Calculated properties

indium gallium sulfide (InGaS2), nanosheet, cell parameters taken from InGaSe2 by DFT-r2SCAN (remark: doubtful) => electron affinity 4.92 eV
C4Si3Sn (space group P-43m) by DFT-PBE => reciprocal of the direction-averaged inverse hole effective mass 0.601 m0